* LaBiSc2O6 (space group Pmc21, No. 26), tin on the scandium site (SnSc): the study of a defect in HSE06 (with r2SCAN's lattice and size correction) Sn's donor level below the conduction-band bottom, by HSE06 1.03 eV, defect's acceptor level by HSE06, above the valence-band top 3.45 eV, defect's deepest level by HSE06, from the nearer band edge 1.03 eV